{"compound": "monoclinic HfO₂ with a fluorinated (001) face carrying bridging fluorine at an areal density of 7.6 nm⁻²", "system": "surface Hf atom (bonded to 4 O and 2 F, and to F of the adsorbate; 1.0 Å below the adsorbate-free surface's top heavy atom) beside reacted ClF3 (split into ClF2 (on O) and F (on Hf)), adsorbed at a surface density of 0.95 × 10¹⁴ per cm²", "method": "r2SCAN ΔSCF on r2SCAN+rVV10 geometries", "remark": "its lab check passed, but had no case like this; one of several forms of this termination; the surface is metastable, as it has a lower form; its calibration, in a metal, may not carry over; other products may be lower; less sure for a transition metal in a compound", "Hf 4f7/2 BE (vs. E_vac of the adsorbate-free surface, one-point calibration to experiment) [eV]": 22.95}